Calculated properties

Task: estimate the HSE06+D3 result for Sb2SSeTe (P21/m, no. 11).
Answer: average Sb nearest-neighbor distance 2.608 angstrom

Q: What does r2SCAN give for BAl4PSb2As2 (Pm)?
A: The average Sb nearest-neighbor distance is 2.465 angstrom and the average As nearest-neighbor distance is 2.331 angstrom.